According to r2SCAN+rVV10, Cs2Sn2Se2S (C2/m, no. 12) has an average Bader volume of Cs of 37.1 Å³, an average Bader volume of Sn of 27.0 Å³, an average Bader volume of Se of 39.6 Å³ and an average Bader volume of S of 32.6 Å³.

According to r2SCAN+rVV10, Rb2BaThSe4 (P2/m) has an average Bader volume of Rb of 30.0 Å³, an average Bader volume of Ba of 27.8 Å³, an average Bader volume of Th of 22.9 Å³ and an average Bader volume of Se of 42.5 Å³.

At the r²SCAN level, CaYPt2 (P4/mmm, no. 123) shows a (ρλ)_max (worst transport axis) of 12.1 ×10⁻¹⁶ Ω m².

According to HSE, C12H17FN2O3 (P-1, no. 2) has a computed E_g (direct) of 4.06 eV and a computed band gap with SOC of 4.06 eV.